Simulation summary

Task: estimate the vdW-DF result for monoclinic Tl4C2SeS5 in C2, #5 (remark: doubtful).
Answer: average electron effective mass 1.08 m_0

Q: What does r2SCAN give for Ba2FeH6 in Fm-3m (remark: doubtful)?
A: The average electron effective mass is 1.25 m_0.

Q: What does r²SCAN+D3(BJ) give for 1T-PtS2 in P-3m1, #164 ((10-10) in-plane biaxial strain of +2%)?
A: The average electron effective mass is 0.32 m_0.

Task: estimate the HSE06 result for rhombohedral Sr2AsBr in R-3m, #166 (cell parameters taken from Sr2AsCl).
Answer: average electron effective mass 0.40 m_0

Q: What does r2SCAN give for BaSrSe2O8 in P-3m1?
A: The average electron effective mass is 0.54 m_0.

Q: What does r2SCAN give for Cu2Ga2SSe3 in P1?
A: The average electron effective mass is 0.10 m_0.

Q: What does PBEsol give for monoclinic SnGe4SiN8 in Pm, #6 (sheared by +3.6% between the [100] and [010] axes)?
A: The average electron effective mass is 0.26 m_0.

Q: What does rVV10 give for C6H14P4O4Te2 in P-1?
A: The average electron effective mass is 0.85 m_0.